InGa$_{5}$P$_{6}$ in No. 6, neutral lithium in an interstitial position (Li$_\text{i}$), 24-atom host supercell, chemical potentials taken from the elemental phases | r2SCAN | formation enthalpy: 0.74 eV